crystal & symmetry & case & method & ionisation energy [eV] \\
\hline
Sr2GaSbP & No. 11 & (010) slab, thickness t = 4.4 Å & HSE06 hybrid DFT & 3.54 \\